Q: What does PBEsol+DMFT give for Au5Ni4 in C2/m?
A: The calculated energy band gap is 0.00 eV.